Relaxed structures from a DFT study of a free-standing (101) film of 5 cation layers cut from tetragonal (P42/nmc) Hf0.5Zr0.5O2; indexed on a 3.6 × 3.6 × 5.2 Å cell, Hf and Zr in alternate planes, with 1 NH3 taken up on each face per 45 Å² cell

They can include metastable forms, forms that only their symmetry keeps from distorting, and reference structures, such as a clean host or a free molecule. Many lattices were held, and may come from another functional. Learned potentials proposed many of the starting structures, and made any amorphous part.

A film (6 H, 10 Hf, 2 N, 40 O and 10 Zr atoms), relaxed in r2SCAN+rVV10:
68
Lattice="7.1594 0 0 3.5797 6.2971 0 0 0 31.3" pbc="T T F"
H 5.669 2.32 7.019
H 4.755 0.928 7.052
H 6.385 0.851 7.417
N 5.535 1.423 7.469
O 0.34 0.078 8.825
O 3.516 0.186 9.005
O 8.932 3.783 9.103
O 5.383 3.724 9.179
Zr 5.245 1.502 9.796
Hf 3.571 4.624 9.832
Hf 7.173 4.592 9.813
Zr 1.738 1.265 9.878
O 7.119 2.226 10.41
O 3.537 2.357 10.421
O 9.068 5.903 10.65
O 5.366 5.763 10.799
O 7.256 4.4 11.842
O 3.544 4.415 11.906
O 1.777 1.665 12.121
O 5.325 1.685 12.164
Hf 3.54 2.542 12.735
Hf 7.133 2.522 12.73
Zr 8.949 5.681 12.731
Zr 5.355 5.667 12.828
O 3.567 0.234 13.366
O 7.156 0.267 13.354
O 5.403 3.784 13.625
O 8.941 3.778 13.628
O 7.14 2.347 14.812
O 3.579 2.359 14.803
O 5.373 5.928 15.126
O 8.943 5.95 15.105
Hf 3.582 0.503 15.699
Hf 7.159 0.486 15.698
Zr 5.369 3.632 15.717
Zr 8.978 3.612 15.68
O 3.581 4.511 16.261
O 7.187 4.487 16.294
O 1.781 1.748 16.577
O 5.317 1.757 16.6
O 7.137 0.327 17.742
O 3.49 0.308 17.785
O 9.01 3.837 18.043
O 5.37 3.959 18.054
Hf 7.24 4.711 18.527
Zr 1.815 1.601 18.681
Zr 5.424 1.554 18.667
Hf 3.588 4.77 18.71
O 7.171 2.517 19.23
O 3.642 2.408 19.301
O 8.964 5.966 19.465
O 5.097 6.083 19.633
O 7.086 4.703 20.544
O 3.377 4.471 20.77
O 5.491 1.727 20.975
O 1.776 1.986 21.059
Hf 7.163 2.953 21.485
Hf 3.745 2.568 21.555
Zr 5.303 5.844 21.642
Zr 8.944 5.794 21.606
O 3.543 0.478 22.191
O 7.148 0.242 22.422
O 5.389 3.881 22.354
O 8.377 4.156 22.652
H 2.374 3.383 23.742
N 3.242 2.817 23.792
H 3.073 1.947 24.281
H 3.972 3.339 24.264

A film (6 H, 10 Hf, 2 N, 40 O and 10 Zr atoms), relaxed in r2SCAN+rVV10:
68
Lattice="7.1594 0 0 3.5797 6.2971 0 0 0 31.1" pbc="T T F"
H 2.372 0.837 7.002
O 1.714 1.347 7.481
H 7.271 0.325 7.659
H 9.45 5.786 7.663
N 10.148 6.206 8.275
O 3.689 0.125 8.931
O 5.385 3.649 8.952
O 8.909 3.703 9.046
Zr 1.923 1.49 9.457
Hf 7.119 4.51 9.588
Zr 5.358 1.323 9.715
Hf 3.579 4.509 9.71
O 7.206 2.087 10.168
O 3.593 2.366 10.229
O 5.117 5.883 10.371
O 9.152 5.789 10.616
O 7.071 4.377 11.588
O 3.654 4.353 11.779
O 5.36 1.673 11.934
O 1.827 1.626 12.026
Zr 5.355 5.674 12.484
Hf 3.585 2.481 12.581
Hf 7.178 2.491 12.56
Zr 8.975 5.655 12.623
O 3.599 0.194 13.157
O 7.164 0.256 13.155
O 8.881 3.764 13.42
O 5.446 3.779 13.454
O 3.566 2.341 14.619
O 7.16 2.317 14.634
O 5.391 5.921 14.913
O 8.962 5.936 14.936
Hf 3.584 0.475 15.521
Hf 7.196 0.457 15.516
Zr 5.39 3.631 15.498
Zr 8.988 3.59 15.506
O 3.598 4.495 16.058
O 7.199 4.478 16.106
O 1.791 1.728 16.397
O 5.313 1.757 16.413
O 3.491 0.29 17.601
O 7.147 0.311 17.556
O 9.026 3.827 17.839
O 5.382 3.952 17.887
Hf 7.255 4.695 18.343
Zr 1.827 1.585 18.504
Zr 5.435 1.552 18.467
Hf 3.6 4.757 18.531
O 7.186 2.507 19.041
O 3.65 2.395 19.116
O 8.971 5.958 19.275
O 5.095 6.078 19.459
O 7.093 4.695 20.358
O 3.379 4.458 20.586
O 5.502 1.717 20.79
O 1.785 1.979 20.877
Hf 7.172 2.947 21.302
Hf 3.756 2.557 21.371
Zr 8.952 5.788 21.415
Zr 5.311 5.836 21.464
O 3.552 0.47 22.007
O 7.155 0.23 22.24
O 5.395 3.872 22.17
O 8.38 4.152 22.468
H 2.378 3.381 23.549
N 3.246 2.813 23.605
H 3.073 1.945 24.098
H 3.974 3.336 24.077
